Simulation summary

compound & system & functional & remark & result \\
\hline
single Zr adatom on the Nb(110) surface & - & r2SCAN+rVV10 & - & closest Nb separation at the energetically most favourable adsorption site 2.60 Å; elevation above the unadsorbed surface's outermost atom at the energetically lowest site 1.96 Å; Bader charge in the ground-state adsorption site 0.40 e; Hirshfeld spin moment (absolute value) of the adsorbed atom at its global-minimum adsorption site 0.00 Bohr magnetons \\
an O vacancy with added H near the interface of monoclinic HfO2(001) on amorphous SiO2 & 1.5 Å into the monoclinic HfO2 from interface 1 & HISS & one site in one model; the defect moves or rebonds away from this site; includes a wider rearrangement of the stack; the same calculation in HSE06 missed its lab check & trap energy above the monoclinic HfO$_{2}$ valence band, +1/-1 transition 5.36 eV \\